Computed values

wurtzite GaN with substitutional Ca on 18.8% of cations, charge-compensated by N vacancies on 6.25% of the N sublattice, zero stress, single Ga$_{39}$Ca$_{9}$N$_{45}$ SQS, monodomain state
functional: r²SCAN+rVV10
e33^clamped-ion: -0.61 C/m2
e33, ionic part: 1.74 C/m2
clamped-ion elastic stiffness C33: 353 GPa

AlCl adlayer on Al-terminated NiAl(100), periodic surface cell of 1.0 square nanometres
functional: rev-vdW-DF2
work function at a coverage of 5.0 per nm²: 5.28 eV
Bader net charge per adsorbed species (mean) at 5.0/nm²: -0.22 e
work function at a coverage of 6.0 per nm²: 5.21 eV
Bader net charge per adsorbed species (mean) at 6.0/nm²: -0.24 e
work function at a coverage of 7.0 per nm²: 5.29 eV
Bader net charge per adsorbed species (mean) at 7.0/nm²: -0.22 e

aluminum nitride, (Hf$_{Al}$–Li$_{Al}$) defect complex, charge 0, spin 1/2, about C1 symmetry, nucleus: Li with 4 N at 1.92 to 2.26 Å, part of the defect, 2.26 Å from the atom with the most spin
functional: DD-PBE0 on HSE06 geometries
⁷Li Fermi contact coupling A$_{iso}$: -2.46 MHz
⁷Li dipolar hyperfine coupling T (A∥ = a$_{iso}$ + 2T): 3.43 MHz
e²qQ/h for ⁷Li: -0.31 MHz
net unpaired spin inside the atomic Voronoi polyhedron: 0.033 electrons

bulk InSb (F-43m) in which 3.12% of the antimony sites are occupied by sulfur (impurity density 4.5×10²⁰ cm⁻³), regular array of uncharged dopant atoms, r2SCAN+rVV10-optimized cell of the undoped host, spin-orbit effects omitted
functional: DFT-r2SCAN
remark: not checked against measurements; the doped cell's gap is inverted
change in energy on doping of the lowest level arising from the conduction band edge splitting: -0.218 eV
unfolded spectral weight of the lowest component of the split conduction band minimum: 85 %
conduction band edge shift ΔE$_{c}$ on doping (second-lowest split level): 0.486 eV
spectral weight of the second-lowest CBM-derived level: 11 %

amorphous InGaZnO_x (In/Ga/Zn molar ratio 1/4/1), O atom (bonded to 1 In and 2 Ga; to 2 In and 2 Ga without the defect; 2.84 Å from the defect) at interstitial H (charge -1; as a hydroxyl; nearest metals Ga at 2.4 Å, Ga at 2.5 Å, In at 2.5 Å, Ga at 3.3 Å and Ga at 3.5 Å)
functional: HSE06 on r²SCAN geometries
remark: such values missed their lab check; a learned potential made the glass; the structure isn't a minimum in HSE06; metals trap two of the electrons, and in HSE06 such forms are almost never as stable as charge +1; includes a lasting rearrangement of the glass
electric quadrupole coupling constant C_Q of the O-17 nucleus: 6.35 MHz

reaction Ni(iPr-amd)2(g) + SiH3Cl(g) → NiSi(s) + 2 CH3CH(CH3)NCHCH3(g) + 4/3 CH3CCH(g) + 2 HCN(g) + 10/3 H2(g) + HCl(g), iPr-amd: N,N'-diisopropylacetamidinate
functional: optB88-vdW//rev-vdW-DF2
remark: this method missed its lab check, putting depositions too far uphill
reaction energy (electronic): 6.58 eV
Gibbs reaction energy at 200 °C, all gases at 1 bar each: -0.01 eV
Gibbs reaction energy at 300 °C, all gases at 1 bar each: -1.17 eV
Gibbs reaction energy at 400 °C, all gases at 1 bar each: -2.34 eV

BCl$_{3}$ adsorbate on a bare m-ZrO$_{2}$(001) slab, coverage 0.93 per nm², reacted: split into BCl2 (on O and Zr) and Cl (on Zr), 1 B-Cl bond opened
functional: ωB97M-V//r²SCAN+rVV10
remark: not checked against measurements; the surface is metastable, as it has a lower form; other products may be lower
E$_{ads}$ for reactive adsorption from the gas phase (negative if exothermic): -4.80 eV

a-Si$_{3}$N$_{4}$ surface at coverages of 4.3 nm⁻² for NH$_{2}$ and 4.3 nm⁻² for NH, etch step (*N)Si(OH)3 + H2O(g) → *NH + Si(OH)4(g) (H2O breaking the last Si-N back bond; once the site has reacted with 2 H2O), Si center with bond distances of 1.63, 1.64 and 1.64 Å to O and 1.71 Å to N before reaction, 1.71 Å bond cleaved, 1.16 nm² simulation cell
functional: r²SCAN+rVV10
remark: its edge-sharing tetrahedra may be unusually reactive; one patch of a glass that a learned potential made; one site of one small amorphous model; the surface is metastable, as it has a lower form
ZPVE term in ΔE$_{r}$ (sep. reactants → sep. products): 0.01 eV

the gas-phase dissociation Si(OMe)3(acac) → Si(OMe)3 + acac, acac: acetylacetonato
functional: r²SCAN-D4//ωB97X-D3(BJ)
remark: not checked against measurements
0 K bond dissociation energy: 4.20 eV

F transport along the coincidence interface of Cu(111) with TaN(0001) of WC type, N-terminated, domain-matched at 4:3 surface unit cells, 30° twist, TaN carrying strains of -0.6% and -0.6%
functional: DFT-r2SCAN
remark: this method missed its lab check; an idealized interface
diffusion barrier of the F_CuV_Cu pair along [-101]: 0.49 eV
diffusion barrier of the F_CuV_Cu pair along [1-21]: 0.49 eV

magnesia, (Ti$_{Mg}$–V$_{O}$) defect complex, charge +1, spin 1/2, about C2v symmetry, nucleus: Mg with 5 O at 2.06 to 2.10 Å, 4.23 Å from the atom with the most spin
functional: DD-PBE0 on HSE06 geometries
remark: the isotropic part lacks core polarization
²⁵Mg Fermi contact term a$_{iso}$: 3.07 MHz
axial component b of the ²⁵Mg hyperfine tensor (A$_{∥}$ = A$_{iso}$ + 2b): 0.17 MHz

H_i in the interface region of Al$_{2}$O$_{3}$ on As-terminated GaAs(001), interface 2: Al$_{2}$O$_{3}$/bottom GaAs(001) face, termination: As, depth into GaAs: 1.0 Å, bonded neighbors: 1 As (charge +1), 1 As (charge -1)
functional: DFT-HSE06
remark: one site in one model
net spin moment, q = +1: 0.00 μ_B
distance from the H atom to its nearest bonded neighbor, As, in the +1 charge state: 1.533 Å
IAO partial charge on H (charge state +1): -0.03 e

Pd impurity at the Σ7 (21-30)[0001] symmetric tilt grain boundary in hexagonal close-packed Ru, A = 0.61 nm² per solute
functional: RPBE
remark: only its sign in r2SCAN was checked against measurements; the host has moments that may be an artifact
Rice-Wang embrittlement energy per solute atom, signed negative for embrittlers and positive for cohesion enhancers, solute not redistributed after cleavage: -0.24 eV

initially bare GaAs(110), after adsorbing 4.4 O per nm², reaction H2O(g) → O(surface) + H2(g), 1.35 nm² cell
functional: rev-vdW-DF2//r²SCAN+rVV10
remark: r2SCAN+rVV10 missed its lab check on metals; a rebuilt layer, which a real surface needn't reach
mean energy of reaction for building up this coverage from zero: -0.08 eV

a-SiO$_{2}$ carrying 2.1 trimethylsilyloxy groups and 2.1 OH per square nanometre, O atom (in C3H6O2; bonded to H and C; donating an H bond to O) of reacted EtCOOH (turned into C4H9O2 (with CH3 from the slab, on Si)), surface concentration Γ = 0.69 nm⁻²
functional: r²SCAN+rVV10
remark: one small patch, and a learned potential made the glass; the surface is metastable, as it has a lower form; other products may be lower
interatomic distance between bonded O and H atoms: 0.97 Å
interatomic distance between bonded O and C atoms: 1.42 Å
H-bond distance between its own H and the accepting O atom: 2.10 Å
vertical position with respect to the top non-H surface atom prior to adsorption: -1.3 Å

(001) face of monoclinic HfO$_{2}$, reconstructed while bare and then modified by replacing O with 2 F at 2.8 per nm², recoil ejection of HfF2 from the surface, outward-normal kick to the whole HfF$_{2}$ group incl. shared ligands, 4 Hf-O and 2 F-Hf bonds to the surface, Hf 1.21 Å below the highest atom, 1.06 nm² cell, 0 K, one trajectory, 21.6 eV recoil
functional: r²SCAN molecular dynamics
net potential-energy increase ΔE$_{p}$ after 113.37 fs: 12.51 eV
net potential-energy increase ΔE$_{p}$ after 140.59 fs: 13.24 eV
net potential-energy increase ΔE$_{p}$ after 169.65 fs: 13.99 eV
net potential-energy increase ΔE$_{p}$ after 201.2 fs: 15.76 eV